DFT results

Compound; Symmetry; System; Method; Remark; Result
triclinic Ag5Au2In5(SO4)12(001) surface; P-1, #2; -; r²SCAN; -; γ_surf 0.32 J m⁻²
Tb4Zr2N5; P-3m1; -; r²SCAN; -; "ρ 8.75 g/cm³; E_compound − E_competing phases 73 meV atom⁻¹; electronic DOS g(EF) 0.34 per eV per atom"
tetragonal Mg2ThO4; P4/nmm, #129; ion: O, by: vacancy, directions: 1; a search for hops corrected in HSE06 (with a learned potential, which alone relaxed some or all structures); here with no correction for the supercell's size; HSE06 migration energy for vacancy-mediated O diffusion along the most favorable pathway 0.97 eV
B2 RhAl; -; -; r2SCAN, from the Fermi surface; -; average Drude plasma frequency 4.98 eV